BH on Mo(110) by RPBE//rev-vdW-DF2 (remark: the same calculation in rev-vdW-DF2 missed its lab check) => formation energy (reference species: BH3(g), H2(g)) -1.36 eV